Computed values

Crystal	Symmetry	Functional	Spin-orbit-induced spin splitting in the valence band [meV]	Valence-band spin-splitting coefficient α [eV Å]	Conduction-band spin splitting [meV]	SOC-induced spin-splitting parameter α (conduction band) [eV Å]
Tl2CuAuCl6	I4/mmm	r2SCAN+SOC	0.00	0.00	0.00	0.00